crystal & space group & case & functional & remark & result \\
\hline
Pb$_{3}$CdSSe$_{3}$ & P4mm & -0.5% biaxial strain in the (001) plane & r²SCAN & doubtful: the gap is so narrow that the bands may be crossed or inverted & computed electronic band gap 0.08 eV \\
V$_{2}$Al intermetallic & I4/mmm & - & GGA-PBEsol & - & cell volume per atom 13.8 Å³/atom \\